First-principles data

TiN [I4/mmm] was studied in DFT-r2SCAN, where its near-Fermi-level density of states (DOS, window half-width ≈ 0.4 eV) equals 0.396 states/eV per atom.